Calculated properties

DD-PBE0 on HSE06 geometries run on gallium(III) nitride (GaN), Ni_i, charge +1, spin 1/2, about Cs symmetry, nucleus: Ga with 4 N at 1.90 to 2.04 Å and 1 Ni at 2.38 Å, 2.38 Å from the atom with the most spin (remark: the isotropic part lacks core polarization) finished: isotropic hyperfine parameter a(⁶⁹Ga) = -15.6 MHz, ⁶⁹Ga anisotropic hyperfine parameter b (A∥ = a + 2b) = 3.69 MHz
r2SCAN ΔSCF on r2SCAN+rVV10 geometries run on Mo(110) (clean surface), C atom (in C11H13Hf; bonded to H, 2 C and Hf; one of 9 alike) of reacted HfCp2Me2 (split into C11H13Hf (on Mo) and CH3 (on Mo)), coverage 0.89 per nm² (remark: its lab check passed, but had no case like this; other products may be lower) finished: C 1s core-level binding energy relative to EF (calibrated against one experimental peak) = 284.78 eV
ωB97M-V with measured sublimation enthalpies and rev-vdW-DF2's formation energy of the solid run on reaction RhH(PF3)4(g) + SiH4(g) → RhSi(s) + 4 PF3(g) + 5/2 H2(g) (remark: this method missed its lab check) finished: enthalpy change of the reaction at 298 K = -0.27 eV
a collision-limit estimate on CCSD(T)//PBE0-D3(BJ) run on gas-phase reaction SbH2F → SbH2 + F (remark: not checked against measurements) finished: log10(k∞,max/s⁻¹) at 200 °C = -29.4, log10(k∞,max/s⁻¹) at 300 °C = -21.4, log10(k∞,max/s⁻¹) at 400 °C = -15.7
HSE06 hybrid DFT run on Sb-doped wurtzite GaN with Sb on 8.33% of cation sites, stress-free, one quasi-random Ga44Sb4N48 cell (remark: the same calculation in r2SCAN+rVV10 missed its lab check) finished: in-plane optical dielectric constant (perpendicular to c) = 5.67, high-frequency dielectric constant parallel to the c axis = 5.91
PBEsol on HSE06 geometries run on beta-silicon nitride [P63/m], (V_Si–V_N) defect complex, charge +1, spin 1, on the N site with 3 Si at a mean 1.73 Å, about C1 symmetry, nucleus: Si with 4 N at 1.70 to 1.75 Å, 1.7 Å from the atom with the most spin (remark: the isotropic part lacks core polarization) finished: isotropic ²⁹Si hyperfine parameter A_iso = 10.0 MHz, b(²⁹Si) (A∥ = a + 2b) = -0.83 MHz
HSE06 on r2SCAN geometries run on InGaZnO4 in the amorphous state, Zn atom (neighbours O at 1.95, 2.00, 2.00 and 2.08 Å; nearest metal In at 2.97 Å; 2.24 Å from the defect) at an O vacancy (charge +1; the missing O was bonded to 2 In, 1 Ga and 1 Zn; nearest metals Zn at 2.2 Å, In at 2.3 Å, In at 2.3 Å, Ga at 2.5 Å and Zn at 3.3 Å) (remark: not checked against measurements; a learned potential made the glass; the structure isn't a minimum in HSE06; it may ionize in a larger cell; the isotropic part lacks core polarization; this form is never the stable one in HSE06) finished: a_iso(⁶⁷Zn) = 30.3 MHz, smallest-magnitude ⁶⁷Zn A-tensor principal component = 26.3 MHz, intermediate-magnitude principal value of the ⁶⁷Zn hyperfine tensor = 27.7 MHz, ⁶⁷Zn hyperfine coupling Azz (largest-magnitude principal value) = 37.0 MHz
r2SCAN+rVV10//rev-vdW-DF2 run on fluorine adatom on γ-phase TiAl(110) with Al as the outermost layer (remark: the same calculation in rev-vdW-DF2 missed its lab check on binding energies; the slab's lower magnetic state isn't used) finished: G_ads (harmonic), 10 Pa, 200 °C = -4.17 eV, G_ads (harmonic), 10 Pa, 300 °C = -3.96 eV, G_ads (harmonic), 10 Pa, 400 °C = -3.75 eV
PBEsol ΔSCF on HSE06 geometries run on amorphous Al2O3 on amorphous InGaZnO4, O atom (bonded to 1 Ga at 1.92 Å, 1 Zn at 2.10 Å and 2 In at 2.15 to 2.29 Å; 6.9 Å into the amorphous InGaZnO4 from the interface) in a stack (remark: atoms' shifts narrowly missed their lab check; one small model of the interface) finished: ΔBE(O 1s) vs. the amorphous InGaZnO4 interior mean = -0.08 eV, initial-state ΔBE(O 1s) vs. mean line in the a-InGaZnO4 interior = -0.08 eV, screening contribution to the O 1s binding energy shift relative to the average in the amorphous InGaZnO4 interior = 0.00 eV
r2SCAN-D4//ωB97X-D3(BJ) run on homolytic cleavage of the Re–O bond in gaseous ReO (remark: not checked against measurements; a ground state's spin is unsure; lacks the spin-orbit correction) finished: bond dissociation energy at 0 K = 5.51 eV
r2SCAN+rVV10 run on europium-doped HfO2 in the polar Pca2_1 phase, Eu on 6.25% of cation sites with compensating V_O on 1.56% of O sites, stress-free, one quasi-random Hf30Eu2O63 cell, single domain, axis 1 the long one and 3 along the polarization as counted from fluorite (remark: not checked against measurements) finished: piezoelectric stress coefficient e33 = -1.45 C/m2, piezoelectric stress coefficient e31 = -1.45 C/m2, piezoelectric stress coefficient e32 = -1.48 C/m2, piezoelectric stress coefficient e15 = -0.21 C/m2, piezoelectric stress coefficient e24 = 0.60 C/m2
CCSD(T)//ωB97X-D3(BJ) run on Cl-loss channel forming HfCl(NH2)2⁻ in DEA to gaseous HfCl2(NH2)2 (remark: not checked against measurements) finished: thermochemical threshold at 0 K = 4.60 eV
DD-PBE0 + transition-state theory with r2SCAN prefactors run on H-occupied O vacancy in amorphous In-Ga oxide with In:Ga = 1:2, mean over sites (remark: a learned potential made the glass; not checked against measurements) finished: log₁₀ Γ (Γ in s⁻¹), minimum-barrier H hop between metal sites, charge +1, T = 100 °C = -6.0, log₁₀ Γ (Γ in s⁻¹), minimum-barrier H hop between metal sites, charge +1, T = 250 °C = -0.5, log₁₀ Γ (Γ in s⁻¹), minimum-barrier H hop between metal sites, charge +1, T = 400 °C = 2.5
PBEsol + non-self-consistent spin-orbit coupling on rescaled r2SCAN geometries run on tungsten (W) [Im-3m], freestanding [110]-oriented nanowire, 1.04 nm in diameter,, 24 atoms per repeat, 300 K, current along the wire (remark: not checked against measurements; run without spin, though it may be magnetic) finished: conductance in the ballistic limit (Fermi energy shifted by -0.2 eV) = 4.91 G₀, conductance in the ballistic limit (Fermi energy shifted by -0.1 eV) = 5.49 G₀, conductance in the ballistic limit (Fermi energy shifted by +0.1 eV) = 5.76 G₀, conductance in the ballistic limit (Fermi energy shifted by +0.2 eV) = 5.04 G₀
DFT-LDA run on wurtzite GaN with Be on 8.33% of the cation sites and O on 8.33% of the anion sites, stress-free, one quasi-random Ga44Be4N44O4 cell (remark: not checked against measurements) finished: a-axis lattice constant = 3.125 Å, unit-cell parameter c = 5.088 Å
transition-state theory on ωB97M-V//r2SCAN+rVV10 run on a-HfO2 (6.7 OH/nm²), (3-aminopropyl)triethoxysilane adsorbed, 1.19 nm² cell (remark: not checked against measurements; one patch of a glass that a learned potential made) finished: molecular desorption activation energy from the local Arrhenius slope at 250 °C = 2.05 eV, decadic logarithm of the molecular desorption rate constant in s⁻¹ at 150 °C = -3.3, decadic logarithm of the molecular desorption rate constant in s⁻¹ at 250 °C = 1.4, decadic logarithm of the molecular desorption rate constant in s⁻¹ at 350 °C = 4.6, decadic logarithm of the molecular desorption rate constant in s⁻¹ at 450 °C = 6.8